PBE run on LiZnB2 in P-6m2, no. 187 finished: cell volume per atom = 10.4 Å³/atom
HSE06@PBE run on ordered Ge0.5Si0.5O2 in Cmmm, no. 65, -1% (001) biaxial strain finished: calculated band gap E_g = 5.20 eV
PBE+U run on Mg3Ni3MnO8 in R-3m, no. 166 finished: magnetic moment per atom = 0.20 μB per atom
PBEsol run on MgZnSi2O6 in C2/c finished: conduction-band effective mass = 0.45 m0